crystal	case	functional	remark	result
N on O's site in amorphous InGaZnO4	at an O site originally bonded to Ga at 1.89 Å, Ga at 1.89 Å, In at 2.20 Å	DD-PBE0	a learned potential made the glass; not checked against measurements, and a related check on crystals missed; a single hole may be bound too weakly; one site in one model	effective correlation energy U 0.18 eV
interstitial H defect in the near-interface region of a SiO$_2$/4H-SiC(1$\bar{1}$00) stack	2.0 Å into the 4H-SiC from interface 1, bonded to 1 C + 1 Si at charge +1, bonded to 1 C at charge -1	TASK	one site in one model; the same calculation in HSE06 missed its lab check	U_eff (q = 0) -0.57 eV